compound & space group & case & functional & result \\
\hline
Ni2Au & P-3m1 & - & r2SCAN & density of states within about 0.4 eV of the Fermi energy 0.952 states/eV per atom; spin polarization ratio near the Fermi energy -68.92 %; highest spin magnetic moment among all atomic sites 0.805 Bohr magnetons \\
MgZnSi & P42/mmc & 1 + 1 superlattice & HSE06 & density of states within about 0.4 eV of the Fermi energy 0.130 states/eV per atom \\